{"compound": "KAuCdSe₂", "space_group": "P-1", "system": "neutral Se vacancy (V_Se), 30-atom supercell, elemental reference states", "method": "r2SCAN+SOC", "remark": "doubtful: it includes the strain energy of another functional's geometry", "formation energy [eV]": 2.09}
{"compound": "TiPdZnAl", "space_group": "F-43m", "system": "neutral antisite Ti on the Pd sublattice (Ti_Pd), 32-atom supercell, elemental reference states", "method": "SCAN+rVV10", "remark": "doubtful: it includes the strain energy of another functional's geometry", "formation energy [eV]": 1.39}
{"compound": "CaAu₁₀Cu₂", "space_group": "P-1", "system": "neutral Cu vacancy (V_Cu), 26-atom supercell, elemental reference states", "method": "r2SCAN+D4", "formation energy [eV]": 0.78}
{"compound": "ZrPtSe4", "space_group": "C2/m", "system": "neutral Pt interstitial, 36-atom cell, from the pure elements", "method": "HSE06+D3(BJ)", "remark": "doubtful: it includes the strain energy of another functional's geometry", "formation energy [eV]": 0.73}
{"compound": "La₂Rh₄Ge₃Si", "space_group": "P-4m2", "system": "neutral Ge vacancy (V_Ge) (5-fold site), 30-atom supercell, elemental reference states", "method": "DFT (PBEsol)", "formation energy [eV]": 3.46}
{"compound": "Nb2Cr", "space_group": "I4/mmm", "system": "neutral Nb-on-Cr antisite, 27-atom cell, Cr-rich", "method": "r2SCAN meta-GGA", "formation energy [eV]": -0.21}
{"compound": "InGa3Sb4", "space_group": "Pmm2", "system": "neutral Ga-on-Sb antisite (next to 4 Ga), 32-atom cell, from the pure elements", "method": "HSE06 hybrid DFT", "remark": "doubtful: it includes the strain energy of another functional's geometry", "formation energy [eV]": 1.80}
{"compound": "MgCd3Zn2Se6", "space_group": "P3m1", "system": "neutral Zn-on-Cd antisite (site 1 of 3), 48-atom cell, from the pure elements", "method": "optB88-vdW", "remark": "doubtful: it includes the strain energy of another functional's geometry", "formation energy [eV]": -0.34}